- ordered CdSe₀.₅Te₀.₅ (P3m1, No. 156), (112̄0) slab, 9.1 Å slab: DFT-PBEsol ionization energy 5.62 eV